DFT results

Compound & Space group & System & Functional & Remark & Result \\
\hline
substitutional chlorine impurity (Cl_O) in an amorphous oxide of In and Zn in the atomic ratio 1:2 & - & 4-fold O site, pre-defect distances 2.02/2.04 Å to Zn and 2.09/2.16 Å to In & HSE06 & a learned potential made the glass; not checked against measurements; one site in one model & incorporation energy of ½Cl2 into the O vacancy (initial charge 0, final charge +1, Fermi energy at the CBM, negative if exothermic) -1.67 eV; incorporation energy of ½Cl2 into the O vacancy (initial charge +2, final charge +1, Fermi energy at the CBM, negative if exothermic) -1.13 eV \\
underdense amorphous InGaZnO4 of density 5.24 g/cm³ & - & Ga atom (bonded to 4 O; 3.60 Å from the defect) at an O vacancy (charge +2; the missing O was bonded to 1 In, 1 Ga and 1 Zn; nearest metals In at 2.2 Å, Zn at 2.2 Å, Ga at 2.8 Å, Zn at 3.1 Å and In at 3.5 Å) & r2SCAN & such values missed their lab check; a learned potential made the glass; includes a lasting rearrangement of the glass & ⁷¹Ga quadrupole coupling constant (C_Q) 11.2 MHz; EFG tensor asymmetry 0.41 \\
gas-phase Rh(CH2CHCH2)3···Al(CH3)2Cl adduct formed prior to ligand exchange to Rh(CH2CHCH2)2Cl and Al(CH2CHCH2)(CH3)2 & - & singlet state & ωB97M-V//ωB97X-D3(BJ) & not checked against measurements & enthalpy change from the free reactants at 298 K -56.3 kJ/mol \\
Cl-covered Si0.5Ge0.5(001)-2×1, strained to the lattice of Si (−2.0%) & - & reaction H2(g) + Cl* → H* + HCl(g) (exchange with a surface group; the two bonds swap partners) at a surface Si atom, 2.36 nm² cell & transition-state theory on ωB97M-V//r2SCAN+rVV10 with a CCSD(T) cluster correction & not checked against measurements; one random arrangement of the alloy & log10 of the rate in s⁻¹ per unoccupied site for gas-phase reactant at 1 Torr crossing the barrier at 400 °C -11.8; log10 of the rate in s⁻¹ per unoccupied site for gas-phase reactant at 1 Torr crossing the barrier at 600 °C -8.1; log10 of the rate in s⁻¹ per unoccupied site for gas-phase reactant at 1 Torr crossing the barrier at 800 °C -5.8; log10 of the rate in s⁻¹ per unoccupied site for gas-phase reactant at 1 Torr crossing the barrier at 1000 °C -4.1 \\
nickel monoaluminide & Pm-3m, no. 221 & P dopant on a Ni site & RPBE & not checked against measurements & ΔE_f relative to the most stable P site (Ni-rich limit set by E_f = 0 for a native defect) 1.93 eV; ΔE_f relative to the most stable P site (Al-rich limit set by E_f = 0 for a native defect) 0.11 eV; ΔE_f relative to the most stable P site (midpoint chemical potentials) 1.02 eV \\
amorphous In-Ga-Zn oxide (In:Ga:Zn = 3:1:2) & - & In atom (bonded to 6 O; to 5 O without the defect; 2.81 Å from the defect) at interstitial H (charge +1; as a hydroxyl; nearest metals Zn at 2.5 Å, Ga at 2.5 Å, In at 2.6 Å, In at 2.8 Å and In at 2.9 Å) & r2SCAN & such values missed their lab check, which had only other elements; a learned potential made the glass & ¹¹⁵In NQCC (C_Q) -107 MHz; EFG tensor asymmetry 0.57 \\
SiHI* → SiI* + H* step on the Si-terminated RhSi(011) slab (MnP prototype, axes b < a < c) & - & - & r2SCAN+rVV10//rev-vdW-DF2 & the same calculation in rev-vdW-DF2 missed its lab check & barrier height from the adsorbed reactant to the transition state 0.41 eV \\
wurtzite gallium(III) nitride & - & Ga vacancy next to an Al dopant on a Ga site, charge -1, spin 1, about C1 symmetry, nucleus: Ga with 4 N at 1.93 to 1.98 Å, 1.93 Å from the atom with the most spin & DD-PBE0 on HSE06 geometries & - & ⁶⁹Ga quadrupole coupling constant 16.6 MHz; Voronoi spin population of the atom -0.005 electrons \\